First-principles data

A Zn atom (bonded to 4 O; 3.67 Å from the defect) at an O vacancy holding one H (charge -1; as H on metal; the missing O was bonded to 1 In, 1 Ga and 1 Zn; nearest metals Zn at 1.5 Å, Ga at 2.0 Å, In at 2.8 Å, In at 3.2 Å and Ga at 3.3 Å) in a-InGaZnO4 (cooling rate 270 K/ps) was studied in LAK on r2SCAN geometries (remark: such values missed their lab check; a learned potential made the glass; it may ionize in a larger cell; metals trap two of the electrons, and in HSE06 such forms are almost never as stable as charge +1; the sign means little, as η is near 1), where its quadrupole coupling C_Q of ⁶⁷Zn equals 17.0 MHz. A Zn atom (neighbours O at 1.95, 2.03, 2.03 and 2.06 Å; nearest metal In at 2.97 Å; 3.75 Å from the defect) at an O vacancy (charge +2; the missing O was bonded to 4 In; nearest metals In at 1.8 Å, In at 2.2 Å, In at 2.2 Å, In at 2.8 Å and In at 3.6 Å) in amorphous In-Ga-Zn oxide (In:Ga:Zn = 5:1:6) was studied in DFT-r2SCAN (remark: such values missed their lab check; a learned potential made the glass; includes a lasting rearrangement of the glass), where its quadrupole coupling C_Q of ⁶⁷Zn equals -15.5 MHz and its field-gradient asymmetry η equals 0.83.